First-principles data

Calculations on YMnIr (space group Imma) with r2SCAN+rVV10 yield a heat of formation of -0.66 eV/atom. With r2SCAN meta-GGA, we obtain for Mg2CdSe3 (space group #36) a heat of formation of -1.24 eV/atom. Calculations on Cu8Al7O13(BO3) (space group #160) (non-spin-polarized) with B3LYP yield a heat of formation of -2.23 eV/atom. Calculations on perovskite SrTaO2N (space group #140) with r2SCAN meta-GGA yield a heat of formation of -2.63 eV/atom. With HSE06 hybrid DFT, we obtain for LiZn2GaS4 (space group I-42m) a heat of formation of -1.06 eV/atom. With r2SCAN+rVV10, we obtain for Ba2SbH (space group R-3m) a heat of formation of -0.92 eV/atom. With r2SCAN+U, we obtain for GaCr8Ti7F48 (space group #139) a heat of formation of -3.23 eV/atom. Calculations on AgAl5Se8 (space group #216) with r2SCAN meta-GGA yield a heat of formation of -0.87 eV/atom. With r2SCAN+rVV10, we obtain for LaSnSe3 (space group #14) a heat of formation of -1.28 eV/atom. With r2SCAN meta-GGA, we obtain for PuAl3 (space group Pm-3m) a heat of formation of -0.36 eV/atom. Measurements on PuAl3 (phase not stated) find a formation enthalpy of -180.8 kJ/mol. Calculations on LaNi2Ge2 (space group #139) with r2SCAN meta-GGA yield a heat of formation of -0.70 eV/atom. Calculations on Y2Cu2Pb (space group #65) with r2SCAN meta-GGA yield a heat of formation of -0.44 eV/atom.